DFT results

an adsorbed W monomer on Ru(0001) stretched biaxially by 3% was studied in r2SCAN+rVV10, where its distance to the nearest Ru atom (at the easiest hop's saddle) equals 2.25 Å, its height above the clean surface's outermost atom (at the easiest hop's saddle) equals 1.57 Å, its Bader charge (at the easiest hop's saddle) equals 0.46 e and its magnitude of its Hirshfeld spin moment (at the easiest hop's saddle) equals 0.00 μB.